DFT results

(11-20) hexagonal CrNbC2 surface (P-6m2), film 4.4 angstroms in thickness
functional: r2SCAN meta-GGA
remark: doubtful
vacuum work function: 3.99 eV

tetragonal RuCuAl2 (P4/mmm)
functional: DFT-LDA
electronic density of states near the Fermi level (within about 0.2 eV): 0.296 states/eV per atom
average band velocity magnitude at E_F: 6.699 10⁵ m/s

rhombohedral YSc2In2N5 (R3m), titanium dopant on an yttrium site (TiY), 1-in-4 replacement
functional: DFT (PBE)
cell length a: 3.300 Å
cell parameter along the c axis: 39.76 Å
average nearest-neighbor distance at the 6-coordinate dopant site: 2.237 Å
change in cell volume per atom: -1.864 %

B2AlP2As (P3m1), (11-20) surface, 3.5 Å film
functional: HSE06 hybrid DFT
conduction band minimum below the vacuum level: 3.82 eV

hexagonal NbMo3N4 (P-6m2), neutral vacant molybdenum site (VMo) (site 2 of 2), 32 atoms per supercell
functional: DFT (PBEsol)
mean outward relaxation of the nearest neighbours around the defect: 0.023 Å
maximum atomic displacement in the host lattice: 0.096 Å

(110) chalcopyrite copper indium sulfide surface, film 7.9 angstroms in thickness
functional: revPBE
calculated energy band gap: 0.70 eV
observed: bulk CuInS2 (chalcopyrite, I-42d): band gap = 1.53 eV (300 K)

(0001) hcp cadmium surface, film 10.6 angstroms in thickness
functional: DFT-LDA
E_surf: 0.60 J/m^2
observed: Cd (phase not stated): mean surface energy = 0.67 J/m² (573 K)

zinc-blende SiGe
functional: r2SCAN meta-GGA
volume: 21.3 Å^3/atom

hexagonal Ni2AsBi (P-6m2)
functional: DFT (PBEsol)
Debye temperature (elastic): 241.8 K

RuS2 (Pnnm), (001) surface, 9.0 Å film
functional: DFT (PBE)
E_surf: 1.40 J/m^2

(110) cubic aluminum antimonide surface (F-43m), film 6.6 angstroms in thickness
functional: DFT (PBE)
remark: doubtful: the gap is so narrow that the bands may be crossed or inverted
calculated energy band gap: 0.06 eV
observed: bulk AlSb (F-43m): band gap = 1.62 eV (300 K)

(001) monoclinic Zn2Al5 surface (C2/m), film 8.3 angstroms in thickness
functional: DFT (PBE)
vacuum work function: 4.17 eV

monoclinic WMoS4 (Cm)
functional: HSE06@PBE
calculated minimum vertical band gap: 2.144 eV
observed: Mo0.5W0.5S2 (alloy, P63/mmc): smallest direct gap = 1.86 eV (300 K, A exciton transition energy, exciton binding not added)

(110) tetragonal WMoSi4 surface (P4/mmm), film 9.1 angstroms in thickness
functional: PET-OMAD-S (machine-learned potential)
E_surf: 2.20 J/m^2

(100) monoclinic Hf6CN5 surface (C2/m), film 20.3 angstroms in thickness
functional: DFT-LDA
vacuum work function: 2.64 eV

monoclinic Ga2AlSb3 (Cm)
functional: PET-OMAD-S (machine-learned potential)
volume: 28.7 Å^3/atom

Ni2AuSn (Cmcm), (001) surface, 6.4 Å film
functional: vdW-DF-cx
vacuum work function: 4.60 eV

Hf2S2SeTe (P3m1), Lu substituting for Hf (6-fold site), 1 in 8
functional: DFT-LDA
electronic density of states near the Fermi level (within about 0.4 eV): 0.217 states/eV per atom

(100) tetragonal sodium iron arsenide surface (P4/nmm), film 5.8 angstroms in thickness
functional: DFT (PBEsol)
remark: doubtful
avg. NN distance r_NN: 2.496 Å
vertical distance between the film's topmost and bottommost nuclei: 4.813 Å
shortest interatomic distance: 2.246 Å

HfSn3Se8, two-dimensional crystal
functional: DFT (PBE)
calculated energy band gap: 0.31 eV

(10-10) hexagonal YLiSi surface (P-62m), film 18.0 angstroms in thickness
functional: optB88-vdW
remark: doubtful
electronic density of states near the Fermi level (within about 0.2 eV): 0.086 states/eV per atom

monoclinic VSn4S5Se5 (Cm), chlorine dopant on a sulfur site (Cl(S)) (site 5 of 5), with 10% chlorine
functional: vdW-DF-cx
total spin moment m_s of the cell: 2.999 μB
largest on-site spin moment: 1.681 μB

(11-20) rhombohedral GaAl4As3Sb2 surface (R3m), film 8.3 angstroms in thickness
functional: DFT (PBEsol)
ionization potential: 5.06 eV

RuPt (P-6m2), (11-20) surface, 8.2 Å film
functional: DFT (PBEsol)
E_surf: 2.71 J/m^2